DFT results

Compound, Space group, System, Theory, Remark, Net spin on all the Se atoms [electrons], Net spin on all the Si atoms [electrons], Net spin on all the Te atoms [electrons]
diamond cubic Si, Fd-3m, "Se on Si's site next to Te on Si's site, charge +1, spin 1/2, about C3v symmetry", PBEsol on HSE06 geometries, probably depends on the cell's size; sensitive to the k-mesh, 0.03, 0.96, 0.01